First-principles data

| Compound | Symmetry | System | Method | Result |
|---|---|---|---|---|
| AgO (argentic oxide) | P4₂/m | (121)-oriented surface | r²SCAN | work function 5.48 eV |
| LiBiS2 | Pnma | - | r2SCAN, of the electrons alone, at long wavelengths | birefringence 0.568; refractive index 2.592 |
| SnIn₂Cd | P4/mmm | - | r²SCAN | spin polarisation of the current, negative for the minority spin 0.00 %; lowest plasma frequency of any direction 9.21 eV; highest plasma frequency of any direction 9.51 eV; resistivity times mean free path 8.3 10⁻¹⁶ Ω m²; resistivity times mean free path, along the best axis 8.1 10⁻¹⁶ Ω m²; resistivity times mean free path, along the worst axis 8.4 10⁻¹⁶ Ω m² |
| In₂Ge₂O₇ (indium digermanate) | Fd3̄m | - | r²SCAN | shear modulus 98 GPa; Young's modulus 257 GPa |
| Ag3TaS4 | Pnma | - | HSE06 | calculated band gap 1.84 eV |
| Ba3PbTe4 | Pmmm | temperature: 600, bands: hse06, doping: 21 | Boltzmann transport with scattering in proportion to the density of states (r2SCAN's bands fitted to HSE06's, with spin-orbit coupling) | Seebeck coefficient with 10²¹ electrons per cm³ at 600 K, with scattering in proportion to the density of states -42 μV/K; Seebeck coefficient with 10²¹ holes per cm³ at 600 K, with scattering in proportion to the density of states 47 μV/K |
| Sn₂PbO₅ | Pbam | - | r²SCAN | shear modulus 52 GPa; Young's modulus 136 GPa |
| InGe₃Te | R3̄m | carriers: both | HSE06 | least vertical distance from the holes' band to the next, near its edge, in HSE06 0.17 eV; contrast between the electrons' and the holes' directions in HSE06 100.0; mean mass of the heavier carrier in HSE06 0.23 mₑ |